1. stannite-type ZnCu2SiS4, Ga incorporated on the Zn sublattice, 1-in-4 replacement: DFT (PBEsol) (remark: doubtful) net μ_spin per cell 0.108 Bohr magnetons, highest spin moment of any atom 0.025 Bohr magnetons
2. cubic strontium titanium osmium oxide (Sr2TiOsO6) [Fm-3m], neutral Os vacancy, 40 atoms/cell: HSE03 (remark: doubtful: the run may have ended in a false, metastable or unconverged electronic or spin state) N(E) within ~0.4 eV of E_F 0.310 states/eV per atom
3. SrMgCu2Si2 [P-3m1], neutral H interstitial, 24-atom cell: DFT-LDA N(E) within ~0.4 eV of E_F 0.362 states/eV per atom
4. K2PtTe2 [C2/m], Sb substituting for Te, 1 in 14: mBEEF (remark: doubtful: it includes the strain energy of another functional's geometry) energy of substitution 1.4 eV